Calculations on the reaction BuPO3H2 → O2P(OH)Bu* + H* (by O-H scission, opening one of the surface's Si-O bonds; BuPO3H2 = butylphosphonic acid) on amorphous SiO2 with 4.1 OH per nm² (1.45 nm² cell, gas at 10 Pa) with transition-state theory on HSE06-D3(BJ)//r2SCAN+rVV10 (remark: r2SCAN+rVV10 missed its lab check on sticking probabilities; an unconfirmed saddle; one patch of a glass that a learned potential made; the product can fall back, so it assumes a further step that takes 1 s; the slab has a lower form; with estimated vibrations) yield a lg(r_net / s⁻¹) per site, competing pathways excluded, T = 150 °C of -2.8, a lg(r_net / s⁻¹) per site, competing pathways excluded, T = 250 °C of -3.2, a lg(r_net / s⁻¹) per site, competing pathways excluded, T = 350 °C of -5.4 and a lg(r_net / s⁻¹) per site, competing pathways excluded, T = 450 °C of -7.0.
Calculations on the reaction N-H* + Ru(EtCp)2 → N-Ru(EtCp)* + EtCpH (Ru(EtCp)2 = bis(ethylcyclopentadienyl)ruthenium) on amorphous Si3N4 with surface densities of 4.3 NH2 and 4.3 NH per nm² (A = 1.16 nm², P = 10 Pa) with transition-state theory on HSE06-D3(BJ)//r2SCAN+rVV10 (remark: r2SCAN+rVV10 missed its lab check on sticking probabilities; a higher saddle may lie on the way; a lower path may exist; crowded by its periodic images; its edge-sharing tetrahedra may be unusually reactive; one patch of a glass that a learned potential made; the slab has a lower form) yield a lg(r_net / s⁻¹) per site, competing pathways excluded, T = 150 °C of -20.8, a lg(r_net / s⁻¹) per site, competing pathways excluded, T = 250 °C of -17.1, a lg(r_net / s⁻¹) per site, competing pathways excluded, T = 350 °C of -14.5 and a lg(r_net / s⁻¹) per site, competing pathways excluded, T = 450 °C of -12.7.